Relaxed structures from a DFT study of Al on Si's site next to Pt on Si's site in Si (Fd-3m)

They can include metastable forms and reference structures, such as a clean host or a free molecule. Learned potentials proposed many of the starting structures, and made any amorphous part.

A periodic cell (AlPtSi254, charge +1), relaxed in HSE06:
256
Lattice="-10.8781 10.8781 10.8781 10.8781 -10.8781 10.8781 10.8781 10.8781 -10.8781" pbc="T T T"
Si 10.875 10.875 -10.876
Si 9.513 9.517 -9.515
Si 10.877 8.159 -8.159
Si 9.519 6.798 -6.8
Si 9.513 12.234 -6.798
Si 16.311 5.439 -5.438
Si 8.161 8.159 -5.439
Si 5.435 10.874 -5.428
Si 14.955 4.078 -4.077
Si 6.805 6.799 -4.08
Si 12.237 6.8 -4.08
Si 9.519 9.519 -4.079
Si 6.801 12.24 -4.076
Si 4.08 14.958 -4.079
Si 4.111 9.55 -3.99
Si 5.436 2.721 -2.711
Si 10.88 2.72 -2.72
Si 16.314 2.717 -2.717
Si 2.735 5.425 -2.706
Si 8.163 5.44 -2.721
Si 13.596 5.439 -2.72
Si 5.475 8.168 -2.698
Si 10.877 8.16 -2.719
Si 2.729 10.914 -2.698
Si 8.162 10.881 -2.718
Si 5.441 13.602 -2.718
Si 2.721 16.317 -2.719
Si 9.517 1.363 -1.363
Si 14.956 1.356 -1.355
Si 20.392 1.355 -1.355
Si 6.8 4.083 -1.364
Si 12.238 4.079 -1.36
Si 17.672 4.075 -1.355
Si 4.087 6.83 -1.36
Si 9.522 6.799 -1.358
Si 14.955 6.796 -1.358
Si 1.391 9.526 -1.36
Si 1.36 14.961 -1.358
Si 1.357 20.394 -1.358
Si 6.824 9.524 -1.337
Si 4.084 12.263 -1.337
Si 5.437 0 -0.001
Si 10.876 0.002 -0.004
Si 16.312 -0.005 0.008
Si 2.725 2.719 0
Si 8.158 2.72 0
Si 13.597 2.72 -0.001
Si 19.033 2.716 0.003
Si -0.001 5.439 0.012
Si 5.436 5.431 -0.001
Si 10.88 5.439 -0.001
Si 16.314 5.436 0.002
Si 2.72 8.159 0.014
Si 8.174 8.159 0.013
Si 13.596 8.157 0
Si 5.442 10.881 0.003
Si 2.719 13.613 0.013
Si 0 16.319 -0.001
Si 2.718 19.036 0
Si 4.076 -1.359 1.358
Si 14.95 -1.367 1.369
Si 1.353 1.362 1.358
Si 6.794 1.363 1.357
Si 12.234 1.362 1.358
Si 17.673 1.356 1.364
Si -1.365 4.075 1.364
Si 4.075 4.082 1.361
Si 9.517 4.083 1.357
Si 14.956 4.075 1.363
Si 1.359 6.798 1.367
Si 6.796 6.806 1.357
Si 12.239 6.797 1.36
Si -1.357 9.514 1.361
Si 4.085 9.524 1.367
Si 9.528 9.52 1.371
Si 1.366 12.235 1.357
Si 6.802 12.241 1.364
Si -1.357 14.956 1.357
Si 4.08 14.967 1.371
Si 1.358 17.678 1.361
Si 5.435 -2.719 2.719
Si 2.719 0.002 2.717
Si 8.155 0.003 2.716
Si 13.586 -0.004 2.723
Si 19.029 -0.005 2.724
Si -0.003 2.717 2.722
Si 5.437 2.72 2.72
Si 10.876 2.723 2.717
Si 16.312 2.712 2.724
Si -2.722 5.436 2.722
Si 2.718 5.439 2.725
Si 8.154 5.438 2.717
Si 13.598 5.438 2.719
Si -0.001 8.157 2.725
Si 5.439 8.159 2.723
Si 10.883 8.156 2.724
Si -2.719 10.876 2.72
Si 2.72 10.879 2.723
Si 8.159 10.878 2.721
Si -0.001 13.593 2.717
Si 5.438 13.598 2.721
Si -2.716 16.315 2.717
Si 2.717 16.322 2.724
Si 12.148 -1.328 4.047
Si 4.076 -4.077 4.081
Si 9.518 -4.048 4.071
Si 1.357 -1.357 4.077
Si 6.792 -1.354 4.073
Si 17.667 -1.367 4.086
Si 14.95 1.35 4.086
Si 4.076 1.362 4.078
Si 9.495 1.385 4.074
Si 1.357 4.078 4.081
Si 6.788 4.089 4.078
Si 12.237 4.08 4.078
Si 17.673 4.075 4.08
Si -1.362 6.796 4.081
Si 4.077 6.802 4.082
Si 9.516 6.8 4.078
Si -4.078 9.515 4.078
Si 1.362 9.516 4.082
Si 6.801 9.519 4.082
Si -1.35 12.227 4.078
Si 4.08 12.24 4.082
Si -4.054 14.934 4.074
Si 1.361 14.955 4.078
Si 2.717 -2.718 5.437
Si 8.144 -2.719 5.438
Al 13.61 -2.707 5.426
Si -0.001 0 5.438
Si 5.435 0 5.438
Si 10.856 0.036 5.43
Si -2.719 2.72 5.439
Si 2.718 2.719 5.44
Si 8.145 2.735 5.439
Si 13.598 2.722 5.439
Si -5.439 5.438 5.438
Si 0 5.439 5.44
Si 5.434 5.444 5.441
Si 10.877 5.439 5.437
Si -2.72 8.157 5.44
Si 2.721 8.16 5.441
Si 8.158 8.157 5.44
Si -5.439 10.874 5.438
Si 0.005 10.873 5.441
Si 5.441 10.881 5.439
Si 10.878 10.872 5.44
Si -2.705 13.584 5.439
Si 2.718 13.597 5.44
Si -5.403 16.295 5.43
Si -0.001 16.316 5.437
Si 9.518 -6.799 6.816
Si 6.791 -4.08 6.799
Pt 12.196 -4.12 6.84
Si 4.076 -1.362 6.796
Si 9.518 -1.352 6.767
Si 1.358 1.359 6.798
Si 6.801 1.357 6.792
Si 12.238 1.366 6.799
Si -1.36 4.079 6.799
Si 4.08 4.077 6.798
Si 9.516 4.083 6.798
Si -4.08 6.797 6.798
Si 1.36 6.8 6.799
Si 6.798 6.8 6.8
Si 12.238 6.798 6.798
Si -1.362 9.519 6.798
Si 4.082 9.521 6.801
Si 9.516 9.516 6.801
Si -4.082 12.24 6.792
Si 1.361 12.237 6.8
Si 6.801 12.24 6.805
Si -1.357 14.956 6.798
Si 8.147 -5.439 8.159
Si 5.433 -2.721 8.159
Si 10.864 -2.704 8.172
Si 2.717 -0.005 8.154
Si 8.159 -0.003 8.167
Si 0 2.72 8.157
Si 5.441 2.715 8.159
Si 10.879 2.724 8.157
Si -2.719 5.439 8.157
Si 2.721 5.438 8.159
Si 8.159 5.441 8.158
Si -5.444 8.156 8.154
Si -0.001 8.16 8.159
Si 5.439 8.159 8.16
Si 10.878 8.157 8.158
Si -8.16 10.872 8.159
Si -2.724 10.881 8.159
Si 2.72 10.878 8.16
Si 8.156 10.875 8.161
Si 12.22 -6.799 9.518
Si 9.518 -4.097 9.518
Si 1.361 -1.359 9.521
Si 6.797 -1.364 9.515
Si 4.08 1.349 9.508
Si -1.357 1.363 9.52
Si 9.522 1.361 9.515
Si -4.077 4.083 9.52
Si 1.36 4.078 9.515
Si 6.802 4.078 9.515
Si -6.798 6.8 9.521
Si -1.362 6.799 9.515
Si 4.08 6.798 9.517
Si 9.518 6.799 9.518
Si -4.09 9.52 9.508
Si 1.359 9.519 9.517
Si 6.795 9.517 9.523
Si -6.803 12.236 9.515
Si 8.158 -2.714 10.879
Si -0.001 0.003 10.882
Si 5.438 -0.002 10.877
Si 10.87 -0.003 10.877
Si -2.72 2.72 10.879
Si 2.719 2.706 10.863
Si 8.158 2.719 10.878
Si -5.437 5.438 10.882
Si 0.001 5.44 10.873
Si 5.441 5.437 10.874
Si -2.733 8.159 10.863
Si 2.72 8.159 10.875
Si 8.159 8.158 10.877
Si 6.801 -4.086 12.236
Si 4.08 -1.363 12.236
Si 1.366 1.362 12.24
Si 6.802 1.355 12.235
Si -1.356 4.083 12.236
Si 4.084 4.056 12.212
Si -4.077 6.806 12.24
Si 1.36 6.799 12.232
Si 6.801 6.795 12.236
Si -1.383 9.524 12.213
Si 5.441 -2.72 13.595
Si 2.72 -0.004 13.597
Si -0.009 2.721 13.6
Si 5.442 2.716 13.594
Si -2.719 5.431 13.6
Si 2.729 5.417 13.562
Si 5.435 8.147 13.601
Si -0.022 8.168 13.562
Si 1.391 4.079 14.95
Si 4.111 6.709 14.925
Si 4.082 -4.082 14.955
Si 1.362 -1.363 14.959
Si -1.357 1.358 14.962
Si 4.085 1.353 14.951
Si -4.081 4.082 14.962
Si 2.721 -2.722 16.315
Si -2.72 2.719 16.311
Si 2.72 2.705 16.316
Si -0.014 5.425 16.301
Si 4.087 4.079 17.646
Si 4.077 -1.363 17.674
Si 1.359 1.352 17.677
Si -0.001 2.708 19.037

A periodic cell (AlPtSi254, net moment 1 μB), relaxed in HSE06:
256
Lattice="-10.8781 10.8781 10.8781 10.8781 -10.8781 10.8781 10.8781 10.8781 -10.8781" pbc="T T T"
Si 9.516 9.521 -9.516
Si 10.876 8.16 -8.157
Si 8.157 10.88 -8.157
Si 9.516 6.802 -6.796
Si 14.955 6.797 -6.796
Si 6.799 9.521 -6.796
Si 10.87 5.437 -5.436
Si 8.16 8.162 -5.436
Si 13.594 8.156 -5.437
Si 5.437 10.88 -5.438
Si 8.155 13.596 -5.441
Si 14.955 4.081 -4.078
Si 6.799 6.802 -4.078
Si 12.233 6.799 -4.075
Si 4.079 9.52 -4.076
Si 9.522 9.52 -4.074
Si 6.798 12.237 -4.078
Si 4.079 14.953 -4.076
Si 5.441 2.715 -2.712
Si 10.87 2.724 -2.722
Si 16.317 2.721 -2.722
Si 8.157 5.442 -2.718
Si 13.597 5.442 -2.717
Si 5.442 8.161 -2.717
Si 10.884 8.165 -2.709
Si 2.717 10.878 -2.716
Si 8.159 10.88 -2.718
Si 5.438 13.595 -2.718
Si 2.717 16.297 -2.702
Si 4.079 1.357 -1.354
Si 9.516 1.363 -1.357
Si 14.955 1.363 -1.362
Si 1.366 4.075 -1.364
Si 6.799 4.081 -1.357
Si 12.233 4.084 -1.36
Si 4.082 6.792 -1.367
Si 9.521 6.802 -1.357
Si 6.804 9.519 -1.355
Si 4.078 12.236 -1.356
Si 6.797 14.954 -1.358
Si 1.356 14.945 -1.348
Si 4.073 17.651 -1.334
Si 1.352 20.39 -1.349
Si -0.001 0 0.004
Si 5.439 0 0.005
Si 10.876 0.002 0
Si 16.312 0.004 0.002
Si 2.722 2.72 0.003
Si 8.16 2.724 0.003
Si 13.594 2.722 -0.003
Si 0.003 5.437 -0.004
Si 5.442 5.442 0.002
Si 10.884 5.45 0.006
Si 2.718 8.154 -0.005
Si 8.171 8.167 0.007
Si 5.441 10.878 0.002
Si 2.717 13.589 0.008
Si -0.002 16.316 0.002
Si 5.44 16.302 0.017
Si 2.718 19.032 0.008
Si 4.076 -1.359 1.363
Si 9.516 -1.356 1.362
Si 14.955 -1.355 1.36
Si 1.362 1.359 1.361
Si 6.799 1.363 1.362
Si 12.236 1.363 1.359
Si 17.68 1.361 1.355
Si -1.35 4.071 1.357
Si 4.079 4.083 1.361
Si 9.521 4.085 1.36
Si 14.956 4.08 1.356
Si 1.356 6.801 1.358
Si 6.804 6.804 1.36
Si 12.246 6.813 1.367
Si 4.079 9.515 1.356
Si 9.539 9.527 1.368
Si 1.354 12.234 1.363
Si 6.802 12.237 1.362
Si 4.076 14.948 1.371
Si -1.363 14.958 1.361
Si 1.356 17.674 1.365
Si 5.433 -2.717 2.723
Si 10.877 -2.714 2.719
Si 16.317 -2.713 2.719
Si 2.718 -0.001 2.722
Si 8.157 0.002 2.721
Si 13.597 0.003 2.718
Si 0.004 2.716 2.721
Si 5.437 2.721 2.72
Si 10.877 2.722 2.719
Si 16.317 2.721 2.715
Si -2.709 5.426 2.717
Si 2.717 5.443 2.719
Si 8.159 5.441 2.721
Si 13.598 5.439 2.719
Si -0.009 8.163 2.717
Si 5.441 8.161 2.718
Si 10.892 8.168 2.739
Si 2.717 10.876 2.717
Si 8.165 10.879 2.72
Si -0.006 13.597 2.722
Si 5.441 13.593 2.724
Si 2.717 16.314 2.724
Si 14.957 -4.073 4.076
Si 1.358 -1.36 4.082
Si 6.802 -1.363 4.08
Si 12.24 -1.357 4.078
Si -1.36 1.359 4.08
Si 4.079 1.359 4.08
Si 9.518 1.361 4.078
Si 14.957 1.361 4.078
Si 1.358 4.082 4.078
Si 6.798 4.081 4.078
Si 12.238 4.079 4.079
Si 17.677 4.077 4.077
Si -1.366 6.801 4.076
Si 4.078 6.803 4.077
Si 9.521 6.8 4.079
Si 14.955 6.796 4.082
Si 1.354 9.523 4.075
Si 6.802 9.521 4.078
Si -1.37 12.239 4.08
Si 4.077 12.237 4.078
Si 1.354 14.957 4.083
Si 12.232 9.5 4.15
Si 5.439 -5.441 5.44
Si 16.319 -5.431 5.434
Si 8.166 -2.726 5.439
Si 13.6 -2.716 5.439
Si -0.001 0 5.441
Si 5.439 -0.004 5.44
Si 10.882 0.002 5.435
Si 2.718 2.721 5.439
Si 8.155 2.718 5.437
Si 13.596 2.72 5.44
Si -0.005 5.443 5.437
Si 5.437 5.441 5.436
Si 10.874 5.433 5.44
Si 16.314 5.435 5.438
Si -2.727 8.16 5.447
Si 2.717 8.167 5.43
Si 8.159 8.159 5.438
Si -0.006 10.881 5.438
Si 5.441 10.883 5.434
Si -2.743 13.59 5.431
Si 2.717 13.598 5.439
Si 13.581 8.12 5.468
Si -5.475 10.795 5.533
Si 10.858 10.862 5.458
Si 6.802 -4.083 6.797
Si 12.244 -4.083 6.794
Si 4.078 -1.363 6.799
Si 9.528 -1.362 6.79
Si 1.36 1.36 6.799
Si 6.798 1.358 6.796
Si 12.236 1.359 6.801
Si -1.363 4.078 6.795
Si 4.079 4.083 6.794
Si 9.515 4.075 6.797
Si -4.082 6.791 6.802
Si 1.356 6.811 6.786
Si 6.797 6.801 6.795
Si 12.231 6.769 6.823
Si -1.363 9.52 6.799
Si 4.076 9.53 6.788
Si 9.5 9.517 6.818
Si -4.093 12.227 6.805
Si 1.354 12.242 6.798
Si 6.799 12.24 6.798
Si -6.781 14.94 6.781
Si -1.377 14.953 6.793
Si -6.827 9.445 6.861
Si 13.6 -5.451 8.146
Si 8.169 -0.002 8.145
Si 2.717 5.457 8.139
Si 5.44 8.176 8.143
Si 8.166 -5.443 8.155
Si 5.441 -2.722 8.157
Si 10.881 -2.723 8.156
Si 2.72 0 8.158
Si -0.004 2.721 8.152
Si 5.436 2.719 8.154
Si 10.873 2.718 8.162
Si -2.719 5.435 8.16
Si 8.159 5.441 8.154
Si -5.432 8.119 8.198
Si -0.002 8.161 8.157
Si 10.875 8.155 8.162
Si -8.16 10.867 8.175
Si -2.72 10.873 8.165
Si 2.717 10.883 8.155
Si 8.148 10.88 8.168
Si 6.802 -6.8 9.514
Si 4.079 -4.074 9.523
Si 9.52 -4.08 9.517
Si 1.368 -1.352 9.533
Si 6.815 -1.359 9.499
Si 12.234 -1.361 9.52
Si -1.357 1.36 9.519
Si 4.077 1.363 9.516
Si 9.512 1.357 9.52
Si 1.353 4.104 9.489
Si 6.796 4.083 9.51
Si -1.363 6.802 9.517
Si 4.073 6.825 9.492
Si 9.515 6.798 9.522
Si -4.081 9.515 9.527
Si 1.356 9.524 9.515
Si 6.791 9.523 9.523
Si 2.704 2.749 10.84
Si 5.447 5.479 10.839
Si 8.166 -8.159 10.871
Si 5.441 -5.44 10.875
Si 2.738 -2.701 10.896
Si 8.156 -2.721 10.876
Si 0.015 0.02 10.888
Si 5.457 -0.005 10.852
Si 10.869 -0.002 10.882
Si -2.719 2.719 10.878
Si 8.151 2.728 10.879
Si -0.004 5.443 10.874
Si -2.72 8.159 10.884
Si 2.718 8.167 10.873
Si 8.158 8.165 10.878
Si 6.815 -4.099 12.238
Si 4.153 -1.364 12.234
Si 9.501 -1.355 12.242
Si 1.354 1.432 12.221
Si 6.775 1.359 12.234
Si -1.378 4.099 12.236
Si 4.051 4.143 12.164
Si -4.088 6.805 12.242
Si 1.352 6.81 12.23
Si 6.797 6.808 12.234
Si 5.402 2.813 13.515
Si 5.457 -2.746 13.592
Si 8.135 0.009 13.606
Si -0.02 2.74 13.581
Si -2.73 5.45 13.599
Si 8.159 5.447 13.592
Si 2.718 5.457 13.585
Al 2.767 0.063 13.661
Si 1.38 4.062 14.928
Si 6.785 4.086 14.946
Si 6.776 -1.364 14.956
Si -1.351 1.359 14.956
Pt 4.271 1.42 15.019
Si -4.079 4.079 14.959
Si -1.35 6.791 14.954
Si -2.714 2.716 16.313
Si 2.759 2.683 16.278
Si 0.019 5.426 16.314
Si 1.38 1.331 17.657
Si -1.349 4.073 17.67
Si 0.02 2.716 19.022
Si -1.35 1.357 20.388

A periodic cell (AlPtSi254, charge -1), relaxed in HSE06:
256
Lattice="-10.8781 10.8781 10.8781 10.8781 -10.8781 10.8781 10.8781 10.8781 -10.8781" pbc="T T T"
Si 9.517 9.523 -9.515
Si 10.879 8.162 -8.155
Si 8.156 10.88 -8.156
Si 9.517 6.805 -6.799
Si 14.955 6.794 -6.794
Si 6.798 9.52 -6.795
Si 10.861 5.432 -5.434
Si 8.161 8.161 -5.434
Si 13.593 8.153 -5.435
Si 5.438 10.879 -5.435
Si 8.154 13.596 -5.442
Si 14.954 4.081 -4.077
Si 6.796 6.799 -4.082
Si 12.228 6.794 -4.075
Si 4.078 9.518 -4.074
Si 9.523 9.518 -4.072
Si 6.8 12.236 -4.076
Si 4.08 14.953 -4.075
Si 10.861 2.724 -2.726
Si 16.32 2.721 -2.723
Si 8.154 5.44 -2.719
Si 13.598 5.445 -2.714
Si 5.444 8.159 -2.716
Si 10.887 8.165 -2.706
Si 2.715 10.876 -2.713
Si 8.163 10.881 -2.715
Si 5.438 13.593 -2.715
Si 2.718 16.293 -2.698
Si 9.517 1.359 -1.354
Si 14.955 1.364 -1.364
Si 1.369 4.073 -1.37
Si 6.796 4.077 -1.359
Si 12.228 4.084 -1.364
Si 4.082 6.786 -1.372
Si 9.52 6.8 -1.358
Si 6.807 9.517 -1.354
Si 4.078 12.234 -1.354
Si 6.8 14.949 -1.353
Si 1.356 14.942 -1.347
Si 4.076 17.625 -1.307
Si 1.351 20.388 -1.344
Si -0.001 0 0.007
Si 5.44 -0.002 0.005
Si 10.878 0.003 0.003
Si 16.312 0.005 0
Si 2.724 2.718 0
Si 8.161 2.724 0.003
Si 13.593 2.723 -0.006
Si 5.444 5.442 0.001
Si 10.887 5.452 0.007
Si 2.718 8.15 -0.008
Si 8.178 8.169 0.01
Si 5.443 10.876 0.003
Si 2.714 13.585 0.012
Si -0.002 16.315 0.003
Si 5.441 16.283 0.036
Si 2.719 19.028 0.011
Si 4.078 -1.361 1.364
Si 9.517 -1.357 1.364
Si 14.956 -1.355 1.359
Si 1.364 1.36 1.361
Si 6.798 1.363 1.362
Si 12.239 1.362 1.36
Si 17.683 1.362 1.353
Si -1.349 4.073 1.356
Si 4.078 4.085 1.36
Si 9.523 4.086 1.36
Si 14.956 4.081 1.354
Si 1.35 6.804 1.358
Si 6.807 6.805 1.359
Si 12.25 6.818 1.368
Si 4.078 9.514 1.355
Si 9.551 9.528 1.37
Si 1.347 12.232 1.366
Si 6.807 12.234 1.364
Si 4.075 14.935 1.383
Si 1.356 17.673 1.368
Si 5.434 -2.72 2.725
Si 10.877 -2.714 2.72
Si 16.318 -2.715 2.718
Si 2.721 0 2.722
Si 8.156 0.002 2.721
Si 13.599 0.002 2.72
Si 0.005 2.716 2.72
Si 5.438 2.723 2.72
Si 10.879 2.721 2.72
Si 16.318 2.721 2.712
Si -2.709 5.428 2.716
Si 2.715 5.445 2.718
Si 8.163 5.444 2.722
Si 13.602 5.441 2.72
Si -0.02 8.167 2.716
Si 5.443 8.162 2.718
Si 10.909 8.177 2.748
Si 2.715 10.875 2.716
Si 8.175 10.88 2.721
Si -0.016 13.594 2.724
Si 5.445 13.587 2.73
Si 2.714 16.31 2.728
Si 1.361 -1.359 4.082
Si 6.805 -1.367 4.081
Si 12.242 -1.359 4.079
Si -1.359 1.359 4.08
Si 4.083 1.359 4.081
Si 9.519 1.361 4.079
Si 14.961 1.361 4.078
Si 1.359 4.081 4.079
Si 6.8 4.083 4.077
Si 12.24 4.08 4.078
Si 17.676 4.078 4.076
Si -1.369 6.801 4.081
Si 4.078 6.805 4.075
Si 9.529 6.805 4.076
Si 1.347 9.524 4.073
Si 6.807 9.522 4.076
Si -1.388 12.238 4.08
Si 4.076 12.237 4.078
Si 1.347 14.954 4.084
Si 5.442 -5.443 5.441
Si 8.172 -2.731 5.438
Si 13.603 -2.72 5.438
Si 0.001 0 5.441
Si 5.44 -0.007 5.44
Si 10.883 0 5.435
Si 2.72 2.72 5.439
Si 8.154 2.716 5.438
Si 13.599 2.719 5.439
Si -0.005 5.442 5.435
Si 5.438 5.443 5.435
Si 10.874 5.43 5.44
Si 16.315 5.436 5.439
Si -2.733 8.163 5.445
Si 2.714 8.171 5.427
Si 8.164 8.16 5.437
Si -0.016 10.882 5.436
Si 5.445 10.888 5.429
Si -2.781 13.58 5.421
Si 2.714 13.598 5.44
Si 13.577 8.118 5.476
Si 10.874 10.855 5.458
Si -5.551 10.751 5.592
Si 6.805 -4.085 6.799
Si 12.248 -4.09 6.793
Si 4.078 -1.365 6.801
Si 9.529 -1.364 6.792
Si 1.362 1.358 6.799
Si 6.798 1.356 6.798
Si 12.238 1.359 6.8
Si -1.363 4.076 6.794
Si 4.08 4.083 6.794
Si 9.516 4.074 6.795
Si -4.079 6.785 6.808
Si 1.356 6.811 6.783
Si 6.799 6.805 6.791
Si 12.23 6.764 6.824
Si -1.366 9.517 6.801
Si 4.075 9.541 6.777
Si 9.506 9.52 6.815
Si -4.112 12.192 6.805
Si 1.347 12.242 6.796
Si 6.805 12.242 6.795
Si -1.398 14.941 6.783
Si -6.825 9.383 6.921
Si 13.611 -5.464 8.134
Si 8.169 -0.004 8.147
Si -0.004 2.721 8.15
Si 8.161 5.442 8.15
Si 2.718 5.46 8.135
Si 5.441 8.194 8.125
Si 8.174 -5.446 8.151
Si 5.444 -2.722 8.16
Si 10.884 -2.728 8.155
Si 2.723 0.001 8.161
Si 5.437 2.719 8.156
Si 10.874 2.716 8.161
Si -2.717 5.43 8.161
Si -5.428 8.08 8.236
Si -0.002 8.161 8.156
Si 10.875 8.153 8.163
Si -8.159 10.854 8.177
Si -2.719 10.874 8.169
Si 2.714 10.886 8.152
Si 8.154 10.882 8.166
Si -5.433 13.585 8.16
Si 6.805 -6.799 9.513
Si 4.078 -4.069 9.529
Si 9.519 -4.079 9.519
Si 1.371 -1.351 9.537
Si 6.81 -1.354 9.505
Si 12.228 -1.362 9.524
Si -1.349 1.356 9.524
Si 4.076 1.366 9.52
Si 9.51 1.361 9.519
Si 1.352 4.104 9.484
Si 6.799 4.088 9.505
Si -1.363 6.801 9.518
Si 9.516 6.798 9.521
Si 4.076 6.851 9.466
Si -4.078 9.509 9.532
Si 1.356 9.526 9.514
Si 6.793 9.528 9.519
Si -6.799 12.231 9.521
Si 2.699 2.757 10.837
Si 5.45 5.517 10.8
Si 8.171 -8.16 10.867
Si 5.444 -5.438 10.876
Si 10.884 -5.443 10.87
Si 2.746 -2.69 10.908
Si 8.152 -2.72 10.878
Si 0.031 0.029 10.897
Si 5.456 0.001 10.863
Si 10.858 -0.004 10.887
Si -2.714 2.717 10.88
Si 8.147 2.725 10.88
Si -0.003 5.443 10.873
Si -2.718 8.156 10.888
Si 2.719 8.169 10.869
Si 8.16 8.168 10.876
Si 4.054 4.201 12.102
Si 6.81 -4.093 12.244
Si 1.386 1.416 12.24
Si 6.751 1.396 12.242
Si -1.372 4.095 12.24
Si 9.512 4.082 12.237
Si -4.085 6.799 12.248
Si 1.352 6.813 12.23
Si 6.8 6.812 12.229
Si 4.143 -1.34 12.257
Si 9.478 -1.344 12.254
Si 5.332 2.871 13.467
Si 5.456 -2.735 13.599
Si 8.096 0.019 13.616
Si -0.004 2.738 13.575
Si -2.724 5.446 13.602
Si 8.159 5.45 13.593
Si 2.719 5.456 13.575
Al 2.835 0.132 13.73
Si 1.412 4.038 14.932
Si 6.767 4.085 14.911
Si 4.076 -4.078 14.964
Si 1.386 -1.358 15.014
Si 6.748 -1.353 14.993
Si -1.334 1.358 14.956
Pt 4.416 1.436 15.032
Si -4.073 4.076 14.962
Si -1.34 6.783 14.958
Si 4.079 6.801 14.951
Si 2.823 2.625 16.226
Si -2.703 2.714 16.312
Si 0.04 5.41 16.302
Si 5.446 5.44 16.304
Si 1.411 1.333 17.638
Si 4.1 4.042 17.64
Si -1.336 4.07 17.668
Si 0.039 2.704 19.009
Si -1.34 1.36 20.382
